Crystal & Space group & Theory & Directionally averaged hole effective mass (harmonic mean) [m₀] \\
\hline
LaYO2Te & I4mm & DFT-r2SCAN & 0.500 \\